DFT results

orthorhombic K4AuI2Cl [Cmmm]; HSE06 hybrid DFT; energy relative to the P-1 ordering 4.081 meV per atom